crystal	symmetry	functional	remark	heat of formation [eV per atom]	measured
tetragonal YPdZnSi₂	I4̄m2, no. 119	GGA-PBEsol	-	-0.81	-
monoclinic CaGeCl₄	C2/m, no. 12	rVV10	-	-1.82	-
orthorhombic AgCuO₂	Pmmm, no. 47	HSE	doubtful: it includes the strain energy of another functional's geometry	-0.17	-
cubic PdSi₂	Fm3̄m, no. 225	r²SCAN	-	-0.14	-
MgZn5CdO7	Cm	r2SCAN+rVV10	-	-1.75	-
cubic Rh₄Sn₃Pb₅	P4̄3m, no. 215	LAK	-	-0.11	-
BiSbAlS4Cl	Cm	HSE06+D3(BJ)	-	-0.86	-
orthorhombic TaNb₅	Cmmm, no. 65	HSE	doubtful: it includes the strain energy of another functional's geometry	0.00	-
monoclinic Mg₂Cd₂S₃Se	Cm, no. 8	r2SCAN+D3(BJ)	doubtful: it includes the strain energy of another functional's geometry	-1.23	-
tetragonal Y₂InCu₃	P4mm, no. 99	HSE	doubtful: it includes the strain energy of another functional's geometry	-0.22	-
Ag10InSn	C2/m	HSE	-	-0.03	-
rhombohedral CdIn₄P₄Se	R3m, no. 160	rMS-RPBEl	doubtful: it includes the strain energy of another functional's geometry	-0.26	-
tetragonal Hf₄FeNi	P4/mmm, no. 123	GGA-PBEsol	-	-0.22	-
hexagonal V₄ZnCuC₂	P6̄m2, no. 187	SCAN	doubtful: it includes the strain energy of another functional's geometry	-0.34	-
monoclinic Sr₃NF₃	P2₁/m, no. 11	GGA-PBEsol	-	-2.76	-
MoWC2	P63/mmc	LDA	-	-0.13	-
tetragonal YZnAsO	P4/nmm, no. 129	r²SCAN	-	-2.07	-
MgPb3SeTe3	R3m	PET-MAD-S 1.6 (machine-learned potential)	-	-0.57	-
trigonal SnBi₄S₇	P3̄m1, no. 164	rVV10	-	-0.51	-
tetragonal Cu₂InBS₄	I4̄, no. 82	HSE	-	-0.53	-
CaCdCu4O6	Pmm2	SCAN	doubtful: it includes the strain energy of another functional's geometry	-1.25	-
monoclinic Al₂B₄As₅P	Cm, no. 8	PET-OMat-S (machine-learned potential)	-	0.00	-
ZnCuSi	F-43m	r²SCAN	-	0.09	-
tetragonal Pt₂CdCu	P4mm, no. 99	GGA-PBEsol	-	-0.10	-
HgGa2SeTe3	P1	PET-OMat-S (machine-learned potential)	-	-0.35	-
Mg2BiN	R-3m	GGA-PBEsol	-	-0.57	-
CaGa2Sb2O7	R32	GGA-PBEsol	-	-1.86	-
FeAl	Pm-3m	HSE	-	0.28	formation enthalpy = -12.2 kcal/mol, or -0.265 eV/atom (B2)
cubic NbIrCuAl	F4̄3m, no. 216	HSE	-	-0.63	-
trigonal Zr₂SnPtS₈	P3m1, no. 156	rVV10	-	-1.09	-
trigonal Sn₂GeSi₉	P3m1, no. 156	SCAN	-	0.13	-
rhombohedral Cd₃Hg₂Te₅	R3m, no. 160	r²SCAN	-	-0.42	-